Computed values

Crystal & Symmetry & Case & Method & Mean electron mass [electron masses] & measured \\
\hline
gamma-TaNO & - & - & DFT-PBEsol & 1.12 & - \\
NaHP₂O₆ & R32, rhombohedral & - & PBE+D3(BJ) & 0.29 & - \\
w-AlN & - & +0.8% [0001] uniaxial strain & DFT-r2SCAN & 0.31 & - \\
ordered Mg₀.₅Zn₀.₅Se & R3m, rhombohedral & - & DFT-r2SCAN & 0.16 & - \\
SnCdO₂ & Aem2, orthorhombic & fixed SnGeO₂ cell & rev-vdW-DF2 & 0.82 & - \\
SC16 AlAs & - & - & LAK & 0.11 & AlAs (F-43m): electron mass = 0.71 m_e (low temperature) \\
Pb₃Zr₂TiO₉ & Pm, monoclinic & - & DFT-PBEsol & 0.33 & - \\
Tl2SeBr6 & Fm-3m & - & DFT (LDA) & 0.33 & - \\